Simulation summary

amorphous Si0.75La0.19B0.06O0.495N0.92 | r²SCAN+rVV10 (remark: a learned potential made the glass) | density 3.677 g/cc | Young's modulus 135 GPa | cation coordination number (mean) 4.48 | average bond length 1.961 angstrom | E_form -1.83 eV per atom
amorphous Si0.78Al0.22O1.046N0.563 | DFT (r2SCAN) (remark: a learned potential made the glass) | static dielectric constant 6.30
amorphous (Al2O3)0.379(ZrO2)0.469(SiO2)0.152 | r²SCAN with HSE06's shift (remark: a learned potential made the glass) | theoretical Tauc optical gap 5.62 eV | n(633 nm) 1.853
amorphous (SnO2)0.59(GeO2)0.3(WO3)0.11 | DFT (r2SCAN) (remark: a learned potential made the glass) | static dielectric constant 12.1
a-Si0.61B0.25Zr0.14O1.21N0.45 | DFT (r2SCAN) (remark: a learned potential made the glass) | static dielectric constant 6.19
Co61Ta17Si9B13 glass | DFT (r2SCAN) (remark: a learned potential made the glass) | density 10.40 g/cc | CN_avg 12.0 | average bond length 2.519 angstrom | E_form -0.105 eV per atom
amorphous Ge6As11Se83 | r²SCAN+rVV10 (remark: a learned potential made the glass) | density 4.256 g/cc | Young's modulus 12.6 GPa | CN_avg 2.23 | average bond length 2.383 angstrom | E_form 0.00651 eV per atom
amorphous Ba36Al35Hf29 oxide | r²SCAN with HSE06's shift (remark: a learned potential made the glass) | theoretical Tauc optical gap 5.37 eV | n(633 nm) 1.823
amorphous Si64C10N18H8 (at.%, ρ = 2.535 g/cm³) | DFT (r2SCAN) (remark: a learned potential made the glass) | static dielectric constant 13.9
amorphous (Al2O3)0.242(HfO2)0.46(MgO)0.298 | r²SCAN+rVV10 (remark: a learned potential made the glass) | density 6.114 g/cc | Young's modulus 159 GPa | cation coordination number (mean) 5.41 | average bond length 1.998 angstrom | E_form -3.37 eV per atom
amorphous (HfO2)0.675(Ta2O5)0.325 | DFT (r2SCAN) (remark: a learned potential made the glass) | static dielectric constant 19.1
amorphous (Ga2O3)0.45(In2O3)0.217(ZnO)0.333 | r²SCAN+rVV10 (remark: a learned potential made the glass) | density 5.714 g/cc | Young's modulus 111 GPa | cation coordination number (mean) 4.74 | average bond length 1.981 angstrom | E_form -1.87 eV per atom
amorphous (Al2O3)0.247(HfO2)0.329(TiO2)0.301(Ta2O5)0.123 | r²SCAN+rVV10 (remark: a learned potential made the glass) | density 6.062 g/cc | Young's modulus 130 GPa | cation coordination number (mean) 5.49 | average bond length 1.959 angstrom | E_form -3.31 eV per atom
amorphous Si36H27B21N16 at 2.413 g/cm³ | r²SCAN+rVV10 (remark: a learned potential made the glass) | Young's modulus 139 GPa | CN_avg 4.17 | average bond length 1.930 angstrom | E_form -0.127 eV per atom | hydrostatic pressure 6.8 GPa
amorphous Zr0.3Si0.25Hf0.23Y0.22O1.238N0.435 | DFT (r2SCAN) (remark: a learned potential made the glass) | static dielectric constant 19.0
amorphous (Y2O3)0.389(SiO2)0.611 | r²SCAN with HSE06's shift (remark: a learned potential made the glass) | theoretical Tauc optical gap 6.24 eV | n(633 nm) 1.794